MgH2CdO2Cl2 (P3m1)
functional: HSE06
lattice constant a: 3.529 Å
lattice constant c: 10.68 Å
density: 3.484 g/cm³
mean distance to the nearest neighbour: 1.690 Å

AlN (R3m), at 7.5 GPa
functional: r2SCAN
change in volume: -3.255 %

Fe2AlSi (P4/mmm), -3.6% biaxial strain in the (100) plane, other dimensions held
functional: HSE06
density of states within about 0.2 eV of the Fermi level: 0.250 states/eV per atom
mean Fermi velocity: 6.482 10⁵ m/s
energy relative to the unstrained cell: 55.49 meV/atom
mean in-plane stress, positive in tension: -25.38 GPa

InB3N3As (#156)
functional: HSE06
remark: doubtful: it relaxed to a cell whose proportions differ from the given one's by over 8%
volume: 13.3 Å³ per atom